Computed values

Q: What does PBEsol on HSE06 geometries give for an interstitial tungsten atom (W_{i}) in gallium nitride (GaN) (charge +1, spin 1/2, about Cs symmetry, nucleus: W with 3 N at 1.81 to 2.16 Å and 4 Ga at 2.34 to 2.71 Å, part of the defect and with the most spin) (remark: transition-metal guests' couplings missed their lab check; the orbital term is left out, and may be large; the isotropic part lacks core polarization)?
A: The dipolar hyperfine constant T(¹⁸³W) (A∥ = A_iso + 2T) is 9.57 MHz.

Q: What does r²SCAN on HSE06 geometries give for a tungsten atom occupying a gallium lattice site (WGa) in gallium arsenide (GaAs) (charge +1, spin 1, about Td symmetry, nucleus: W with 4 As at 2.46 Å, part of the defect and with the most spin) (remark: transition-metal guests' couplings missed their lab check; the orbital term is left out, and may be large; the isotropic part lacks core polarization; in a test radical the isotropic part was over 25% off the all-electron value)?
A: The dipolar hyperfine constant T(¹⁸³W) (A∥ = A_iso + 2T) is 0.00 MHz.